DFT results

compound, symmetry, system, method, remark, result
Sc₂Al₃N₅ (scandium aluminum nitride), #44, "carbon-for-nitrogen substitution (C_N) (next to 4 Al), 1 out of 25", r²SCAN+rVV10, -, calculated largest spacing between adjacent energy levels near the Fermi level 1.461 eV; calculated gap between the highest occupied and lowest unoccupied levels 0.920 eV
RbH₄VO₂F₄, #15, -, sX-LDA, -, calculated gap between the highest occupied and lowest unoccupied levels 5.047 eV; largest single-site spin moment (m_max) 1.937 Bohr magnetons
intermetallic Zr₅Pb₃, #193, "neutral vacancy on the lead sublattice (V_Pb), cell size N_atoms = 32", HSE, -, electronic density of states near the Fermi level (within about 0.4 eV) 0.542 states/eV per atom
Cu₂InO₄ (copper indium oxide), #88, "neutral helium interstitial (Heᵢ), cell size N_atoms = 28", r²SCAN, -, electronic density of states near the Fermi level (within about 0.4 eV) 0.204 states/eV per atom; spin polarization near EF 50.32 %; largest single-site spin moment (m_max) 0.563 Bohr magnetons
BaPd₃Ge (barium palladium germanide), #74, "neutral vacancy on the palladium sublattice (V_Pd) (site 2 of 2), 30-atom cell, chemical potentials of the pure elements", r²SCAN+SOC, doubtful: it includes the strain energy of another functional's geometry, E_form 1.05 eV
YTiNO2, I212121, "neutral O interstitial, 40-atom cell", HSE, -, calculated largest spacing between adjacent energy levels near the Fermi level 2.092 eV; calculated gap between the highest occupied and lowest unoccupied levels 2.092 eV
Mg₂La₂N₂SO, #6, -, MACE-MPA-0 (machine-learned potential), -, volume 18.9 Å³/atom
Pd₄Te (palladium telluride), #114, "(110) face, t_film = 11.4 Å", HISS, -, calculated electronic band gap 0.00 eV
intermetallic RhNi₃, #139, -, SevenNet-l3i5 (machine-learned potential), without LO-TO splitting, highest-frequency Γ mode without LO–TO splitting 260 cm⁻¹
Zn3N2, Ia-3, "Cu substituting for Zn, 1 in 24", GGA-PBEsol, -, calculated gap between the highest occupied and lowest unoccupied levels 0.000 eV
intermetallic PdCu₆Zn, #187, "tin-for-zinc substitution (Sn_Zn), 1 out of 6", optB88-vdW, -, electronic density of states near the Fermi level (within about 0.4 eV) 0.307 states/eV per atom
Ti2ZnN, P63/mmc, "Bi substituting for Ti, 25% Bi", r²SCAN, -, unit-cell parameter a 3.120 Å; cell parameter along the c axis 15.07 Å; average of the 3 shortest interatomic distances from the doping site 3.016 Å; ΔV_atom/V_atom 22.07 %
RbICl, #2, "barium-for-rubidium substitution (Ba_Rb), 1 out of 10", GGA-PBEsol, -, net μ_spin per cell 1 Bohr magnetons; largest single-site spin moment (m_max) 0.395 Bohr magnetons
Ta5W4Cu, P4/mmm, -, PET-OMAD-S (machine-learned potential), without LO-TO splitting, highest-frequency Γ mode without LO–TO splitting 192 cm⁻¹
Ge₂Si₃, #15, -, HSE, -, calculated electronic band gap 1.11 eV
SrZnC₂N₄, #11, "silicon-for-carbon substitution (Si_C) (site 1 of 2), 1 out of 8", HSE, doubtful: the cell isn't fully relaxed, substitution energy E_sub 2.00 eV
PbHgSn₂Se₄ (lead mercury tin selenide), #66, -, r²SCAN, -, D_calc 7.418 g/cm^3; avg. NN distance rNN 2.969 Å; unit-cell parameter a 8.428 Å; lattice parameter b 12.12 Å; cell parameter along the c axis 8.428 Å; mean bond length at the Hg site for 6-fold coordination 3.018 Å
Sn₃Si₆C, #44, -, r²SCAN, -, volume 21.8 Å³/atom
intermetallic NbMo₇, #166, "neutral vacancy on the niobium sublattice (V_Nb), 32-atom cell, Mo-rich growth conditions", r²SCAN, -, E_form 3.26 eV
Ba₂V₂O₇ (barium vanadium oxide), #2, "molybdenum-for-vanadium substitution (Mo_V) (5-fold site), 1 out of 8", HSE, -, calculated largest spacing between adjacent energy levels near the Fermi level 2.589 eV; calculated gap between the highest occupied and lowest unoccupied levels 1.931 eV; net μ_spin per cell 1 Bohr magnetons; largest single-site spin moment (m_max) 0.487 Bohr magnetons
(101̄1) intermetallic MgAg₃In₃ surface, #148, t_film = 12.7 Å, HSE, doubtful: it includes the strain energy of another functional's geometry, surface energy σ 0.76 J/m2
SnGe₄O₉, #5, "neutral tin-on-germanium antisite (Sn_Ge) (site 1 of 3), cell size N_atoms = 28", PBE0, -, calculated largest spacing between adjacent energy levels near the Fermi level 5.356 eV; calculated gap between the highest occupied and lowest unoccupied levels 5.356 eV
(001) intermetallic ZrInSn surface, #63, t_film = 10.4 Å, DFT-LDA, -, E_vac − EF 4.30 eV
intermetallic SrAl₂, #191, -, GGA-PBEsol, -, electronic density of states near the Fermi level (within about 0.2 eV) 0.525 states/eV per atom; ⟨vF⟩ 6.358 10⁵ m/s
PdAgZnIn, F-43m, "(110) surface, 4.5 Å film", GAM, -, surface energy σ 0.75 J/m2
SrCaCr2O8, I-4m2, "(100) surface, 11.1 Å film", r²SCAN+rVV10, -, E_vac − E_CBM 4.88 eV
NaSmSe₂ (sodium samarium selenide), #166, "(112̄0) face, t_film = 4.2 Å", GGA-PBEsol, -, net spin moment 1.25 μ_B/atom
BaGdO₃ (barium gadolinium oxide), #167, "(101̄0) face, t_film = 5.3 Å", r²SCAN, -, surface energy σ 0.97 J/m2
CuSe₂Cl, #14, "2D sheet, layer count 5", PBEsol+D3, -, IP 5.56 eV
Pt₂SSe₃, #6, -, rVV10, -, volume 21.2 Å³/atom
EuCl₂ (europium chloride), #62, -, r²SCAN, -, calculated largest spacing between adjacent energy levels near the Fermi level 1.041 eV; calculated gap between the highest occupied and lowest unoccupied levels 1.041 eV
TaWS₃Se, #1, "bismuth-for-selenium substitution (Bi_Se) (next to 2 Ta and 1 W), 1 out of 4", HISS, -, electronic density of states near the Fermi level (within about 0.4 eV) 0.254 states/eV per atom